Computed values

crystal & functional & smallest As-C interatomic distance, central atom to ligand [Å] & longest arsenic-carbon distance from centre to ligand [Å] & IAO charge on the central As [e] & net atomic charge of the central arsenic atom by Bader partitioning [e] \\
\hline
gaseous AsMe2(CF3) & PBE0-D3(BJ) & 1.958 & 2.007 & 0.53 & 0.94 \\